B1 Ca3 N3(110) surface [No. 123], 12.6 Å thick film; DFT (PBE); calculated band gap: 0.7 eV
As1 Ga1(110) surface, 8.0 Å thick film; PBE+D3(BJ) (remark: doubtful: it includes the strain energy of another functional's geometry); surface formation energy: 0.8 J m-2 [expt.: surface energy 0.86 J/m² (zinc-blende, (110) face)]